Computed values

r2SCAN+rVV10 run on InSn2Te2I (Cmcm), (041)-oriented surface finished: surface energy = 0.3 J/m2
r2SCAN run on LiTa3Os4 (R-3m), (01-18)-oriented surface finished: surface energy = 3.1 J/m2
r2SCAN+rVV10 run on KLi2SbTe4 (I-42m) finished: calculated density = 4.23 g/cm^3, E_compound − E_competing phases = 67 meV atom⁻¹, cohesive energy of the solid = 2.81 eV atom⁻¹
r2SCAN run on hexagonal ZrO (P-62m) finished: bulk modulus B_0 = 211 GPa
r2SCAN run on CuZn2Al3O8 (R-3m), (01-12)-oriented surface (remark: may be polar) finished: surface energy = 1.6 J/m2
r2SCAN run on CaNi2Ga2 (I4/mmm), (103)-oriented surface finished: surface energy = 1.1 J/m2
r2SCAN run on Ca2SnSeI4 (Cmcm) finished: V/N = 41 Å^3/atom
r2SCAN+rVV10 run on CaTaN2 (R-3m), (10-14) surface finished: surface energy = 1.2 J/m2
r2SCAN+rVV10 run on GaCr2O5 (Cmcm), (023)-oriented surface finished: vacuum work function = 5.4 eV
r2SCAN run on K2MoO3S (C2/m) finished: rigidity modulus = 8 GPa, elastic modulus = 21 GPa
r2SCAN+rVV10 run on CdGeAs2N4 (P21) finished: enthalpy of formation = 0.1 eV atom⁻¹
r2SCAN run on Ta26C27 (Fm-3m), spin-unpolarized finished: enthalpy of formation = -0.6 eV atom⁻¹
r2SCAN run on Cs2NiPt3Ge4 (I2_12_12_1) finished: V/N = 25 Å^3/atom
r2SCAN run on Ca4NiO6 (R-3c), (11-20) surface, no spin finished: valence band maximum below the vacuum level = 4.2 eV
r2SCAN run on yttrium monoiodide (P-6m2) finished: bulk modulus B_0 = 51 GPa
r2SCAN+rVV10 run on NaSr2La5Zn16Al8 (P4/mmm) (remark: the magnetic order is undecided) finished: maximum on-site magnetic moment = 0.05 μB, magnetisation μ_0M = 0.01 T, magnitude of the spin polarization at the Fermi level = 3 %
r2SCAN+rVV10 run on Ra21Hg14Sb4 (Fmmm) finished: enthalpy of formation = -0.6 eV atom⁻¹
HSEsol run on LiTcO4 (F-43m) finished: V/N = 24 Å^3/atom
the study of adsorption in BEEF-vdW (on RPBE's structures) run on Sc10Zr5Ru10Ag9Si (I4), (001) surface, slab: large finished: standard deviation of the hydrogen adsorption energy over the BEEF-vdW ensemble = 0.09 eV, BEEF-vdW ensemble standard deviation of the CO adsorption energy = 0.16 eV, Bayesian error estimate (BEEF-vdW) for the difference in hydrogen and CO adsorption energies = 0.10 eV
r2SCAN run on Mg3Mo4N8 (P6_3/mmc), (11-22)-oriented surface finished: valence band maximum below the vacuum level = 4.5 eV
r2SCAN run on HfCoGe (Pnma) finished: calculated density = 11.35 g/cm^3, E_compound − E_competing phases = -75 meV atom⁻¹, cohesive energy of the solid = 5.62 eV atom⁻¹, D(E_F) = 0.41 per eV per atom
r2SCAN run on Mg9Zn3GeSe13 (R3) finished: magnetization M = 0.0 μB/atom
r2SCAN+rVV10 run on antifluorite Be2Si, spin-unpolarized finished: enthalpy of formation = 0.2 eV atom⁻¹
PBEsol run on CaSn (Cmcm), (111)-oriented surface finished: vacuum work function = 3.7 eV